aluminium antimonide [#216], zirconium replacing aluminum (Zr_Al), q = +1 by DFT (r2SCAN) => Zr off-site displacement Δr 0.00 angstrom